{"formula": "NH₂NH adsorbed on NH-precovered Mo(110) with 12.5 NH per nm²", "case": "1.12 nm² surface supercell", "xc": "RPBE//rev-vdW-DF2", "remark": "the same calculation in rev-vdW-DF2 missed its lab check on clean surfaces", "E_form using NH₃ gas and H₂ gas as references [eV]": 2.08, "E_ads − E_ads(clean surface), positive if weaker [eV]": 1.52}
{"formula": "AlH(N(CH3)3) adsorbed on Ru(0001)", "xc": "RPBE//rev-vdW-DF2", "remark": "the same calculation in rev-vdW-DF2 missed its lab check", "E_f (vs. Al(s), CH₄(g), NH₃(g), H₂(g)) [eV]": 1.23}